DFT results

Ti2AgAl3 (Cmmm) (+1.5% biaxial strain in the (010) plane) was studied in EAM (force field) (remark: doubtful: it relaxed to a cell whose proportions differ from the given one's by over 8%), where its lowest Γ-point phonon frequency excluding acoustic modes (imaginary reported as negative) equals 100.5 cm-1. In4Te3N (Pm-3m, cubic) was studied in MS-B86bl (remark: doubtful: the cell and its end members may not have kept one structure), where its energy of mixing ΔE_mix (reference states: InTe and InN, both in space group Fm-3m) equals 467.5 meV/atom. Within DFT-PBEsol, In2SbTe (P4/mmm, tetragonal) is found to have a basal-plane ρλ of 13.91 10⁻¹⁶ Ω m² and a ρ × λ parallel to the c axis of 17.29 10⁻¹⁶ Ω m². NbHfSc2O (P4/mmm, tetragonal) was studied in CHGNet 0.3.0 (machine-learned potential), where its volume equals 17.9 A^3/atom. Within r2SCAN+rVV10, Pt3TeO2Se3 (Cm, monoclinic) is found to have an average distance from O to its 3 nearest neighbors of 2.159 angstrom. Within vdW-DF3-opt1, AgCuNb4 (P4mm, tetragonal) is found to have a volume of 16.6 A^3/atom. CoMo2Ta3 (P4/mmm, tetragonal) was studied in DFT-r2SCAN, where its lowest Γ-point phonon frequency excluding acoustic modes (imaginary reported as negative) equals 63.52 cm-1. VSTe (P3m1) was studied in rVV10, where its DOS within ~0.2 eV of EF equals 0.827 states/eV per atom, its spin polarization near EF equals 79.62 %, its isotropic shear modulus μ (Hill approximation) equals 12.26 GPa, its polycrystalline Young's modulus (Hill) equals 32.67 GPa, its C11 equals 70.31 GPa and its C12 equals 35.89 GPa. fluorite-type Sn2Pt (Fm-3m, cubic) (ε_biax = +2% in the (111) plane) was studied in DFT-r2SCAN, where its unit-cell parameter a equals 6.525 angstrom, its crystallographic density Dx equals 10.35 g cm⁻³, its mean nearest-neighbour (NN) spacing equals 2.773 angstrom, its shortest Pt–neighbor distance in the first coordination shell equals 2.773 angstrom, its distance from platinum to the furthest atom in its first coordination sphere equals 2.843 angstrom and its strain perpendicular to the (111) plane equals -2.156 %. In the lab, unstrained Sn2Pt (fluorite type (C1), Fm-3m) shows a = 6.43 Å (298 K). Within DFT-PBEsol, ordered MgSe0.25Te0.75 (Cmmm, orthorhombic) is found to have a volume of 24.4 A^3/atom. Al5GaPAs5 (P3m1, trigonal) was studied in SevenNet-l3i5 (machine-learned potential), where its formation energy per atom equals -0.49 eV per atom. Within MS2, RuMo2Ti (F-43m, cubic) (under 9 GPa) is found to have a volume of 14.5 A^3/atom.